transition-state theory on r²SCAN+rVV10 run on (0001)-oriented beta-Si₃N₄ with surface concentrations of 6.0 NH₂/nm2 and 6.0 NH/nm2, reaction N-H* + N-Si(NH2)3* → (N)2Si(NH2)2* + NH3 (condensation; following N-H* + SiCl4 → N-SiCl3* + HCl and then N-SiCl3* + NH3 → N-SiCl2(NH2)* + HCl and then N-SiCl2(NH2)* + NH3 → N-SiCl(NH2)2* + HCl and then N-SiCl(NH2)2* + NH3 → N-Si(NH2)3* + HCl; the grafted Si is bonded to one NH of the surface), cell area 1.50 nm² (remark: not checked against measurements; a higher saddle may lie on the way) finished: log10 of the rate constant of crossing the barrier in s⁻¹ (100 °C) = -16.3, log10 of the rate constant of crossing the barrier in s⁻¹ (200 °C) = -10.4, log10 of the rate constant of crossing the barrier in s⁻¹ (300 °C) = -6.6, log10 of the rate constant of crossing the barrier in s⁻¹ (400 °C) = -3.9
transition-state theory on HSE06-D3(BJ)//r²SCAN+rVV10 with a CCSD(T) cluster correction run on low-cristobalite SiO₂(101) with 4.9 single silanol groups per square nanometre, reaction O-MoCl4* + H2O2 → O-MoCl3(OOH)* + HCl (co-reactant's ligand exchange; following O-H* + MoCl5 → O-MoCl4* + HCl; the grafted Mo is bonded to one O of the surface), 1.63 nm² supercell (remark: r2SCAN+rVV10 missed its lab check on barriers; a lower path may exist; the products lie above the transition state; the saddle may be that of another motion) finished: log10 of the rate constant of crossing the barrier in s⁻¹ (from the adsorbed state, 400 °C) = 7.3
transition-state theory on HSE06-D3(BJ)//r²SCAN+rVV10 run on Ge(001)-(2×1), bare except at the reaction site, reaction CH2CH(CH3)2* → H* + CH2C(CH3)2(g) (β-hydride elimination; the group's β H atom goes to a surface Ge atom that is two bonds from its site) at the two atoms of one dimer (Ge-CH2CH(CH3)2 and Ge-H), 2.56 nm² supercell (remark: not checked against measurements; the products lie above the transition state) finished: log10 of the rate constant of crossing the barrier in s⁻¹ (300 °C) = 0.3, log10 of the rate constant of crossing the barrier in s⁻¹ (400 °C) = 2.2, log10 of the rate constant of crossing the barrier in s⁻¹ (500 °C) = 3.7
transition-state theory on ωB97M-V//r²SCAN+rVV10 run on bare (0001) surface of hexagonal La₂O₃, ligand transfer O* + SOCl2 → O-SOCl* + Cl*, which hands Cl to a top La atom (originally bonded to 6 O), 1.20 nm² supercell (remark: not checked against measurements; a lower path may exist) finished: log10 of the rate constant of crossing the barrier in s⁻¹ (from the adsorbed state, 150 °C) = 11.5, log10 of the rate constant of crossing the barrier in s⁻¹ (from the adsorbed state, 250 °C) = 11.6, log10 of the rate constant of crossing the barrier in s⁻¹ (from the adsorbed state, 350 °C) = 11.7
transition-state theory on HSE06-D3(BJ)//r²SCAN+rVV10 run on Ge(001)-(2×1), bare except at the reaction site, reaction SiH2Cl* → SiH2* + Cl* (decomposition of an adsorbed fragment; the group's Cl moves to a surface Ge atom that is three or more bonds from its site, and its Si atom bonds to a surface Ge atom that is two bonds from its site) at the two atoms of one dimer (Ge-SiH2Cl and Sn-Cl), 2.56 nm² supercell (remark: r2SCAN+rVV10 missed its lab check on barriers; a higher saddle may lie on the way; a lower path may exist; a state with two lone dangling bonds may have a lower, spin-polarized form; other bonds change too; the reference surface relaxed to a lower form) finished: log10 of the rate constant of crossing the barrier in s⁻¹ (300 °C) = -0.6, log10 of the rate constant of crossing the barrier in s⁻¹ (400 °C) = 1.3, log10 of the rate constant of crossing the barrier in s⁻¹ (500 °C) = 2.7
transition-state theory on HSE06-D3(BJ)//r²SCAN+rVV10 run on 2×2 adatom structure of clean Si(111), reaction Ga(C2H5)3(g) → Ga(C2H5)2* + C2H5* (dissociative adsorption; Ga(C2H5)2 goes to the Si rest atom and C2H5 to the Si adatom) at an adatom and the nearest rest atom (bare Si and bare Si), 1.54 nm² supercell (remark: r2SCAN+rVV10 missed its lab check on barriers) finished: log10 of the rate constant of crossing the barrier in s⁻¹ (from the adsorbed state, 400 °C) = 11.1, log10 of the rate constant of crossing the barrier in s⁻¹ (from the adsorbed state, 600 °C) = 11.5, log10 of the rate constant of crossing the barrier in s⁻¹ (from the adsorbed state, 800 °C) = 11.7, log10 of the rate constant of crossing the barrier in s⁻¹ (from the adsorbed state, 1000 °C) = 11.9